Computed values

Ba$_{2}$AuP (Fm$\bar{3}$m) | DFT-LDA | formation energy from the elements -0.90 eV atom⁻¹
Li$_{2}$Ga$_{2}$SeTe$_{3}$ (C2) | DFT-LDA | calculated E$_{gap}$ 1.74 eV
In$_{3}$Te$_{2}$S$_{2}$ (C2/m) | PET-OMat-S (machine-learned potential) | formation energy from the elements -0.37 eV atom⁻¹
TlSiS3 (P-31m), +0.5% biaxial strain in the (0001) plane | vdW-DF3-opt1 | strain energy 0.353 meV per atom | average in-plane normal stress (+ tensile, − compressive) 0.599 GPa
GaAl$_{4}$N$_{2}$P$_{3}$ (I$\bar{4}$m2) | r²SCAN (remark: without LO-TO splitting) | highest Γ-point phonon frequency 615 cm⁻¹
InGaNAs (Pmc21) | GGA-PBEsol | formation energy from the elements -0.15 eV atom⁻¹
Cd$_{2}$Mg$_{2}$SSe$_{3}$ (Amm2) | HSE | atomic volume 26.7 Å^3/atom
Ba$_{4}$TeS$_{3}$ (Pm$\bar{3}$m) | LDA (VWN) | calculated E$_{gap}$ 1.82 eV